DD-PBE0 on HSE06 geometries run on Si, interstitial manganese atom, charge +2, spin 5/2, about Td symmetry, nucleus: Mn with 10 Si at 2.48 to 2.77 Å, part of the defect and with the most spin finished: net spin on the atom (in its Voronoi cell) = 3.812 electrons